Simulation summary

DFT (r2SCAN) run on interstitial oxygen near the interface between amorphous HfO₂ and the underlying amorphous In₂O₃, 6.8 Å into the amorphous In2O3 from interface 1, bonded to 1 In + 2 O at charge +2, bonded to 4 In at charge -2 (remark: one site in one model; a metastable level in HSE06; the glass itself may hold the carrier; the defect moves or rebonds away from this site; its depth differs with its charge; the same calculation in HSE06 missed its lab check) finished: defect level (+2/+1) above EV of a-In₂O₃ = 0.89 eV